Task: estimate the GGA-PBEsol result for a neutral copper interstitial defect (Cu<sub>i</sub>) in AuAgF<sub>6</sub> (P312) (supercell of 24 atoms).
Answer: computed E<sub>LUMO</sub> − E<sub>HOMO</sub> 0.000 eV

Q: What does GGA-PBEsol give for a neutral Sb vacancy in LiMnSb (P4/nmm) (24-atom cell, from the pure elements)?
A: The E<sub>form</sub> is 3.03 eV.